| crystal | symmetry | theory | result |
|---|---|---|---|
| Fe2S2O8F3 | P-1, No. 2 | r2SCAN+U | magnetization M 0.00 μB/atom |
| Nb5SiB3 | I4/mcm, No. 140 | DFT-PBE | ΔHf -0.39 eV atom⁻¹ |
| LiY2CuSe4 | R-3m | DFT-HSE06 | computed minimum direct energy gap 1.93 eV |
| alumina trihydrate | R3c, No. 161 | r2SCAN+rVV10, at 0 K, by one route | Psp 80.6 μC/cm² |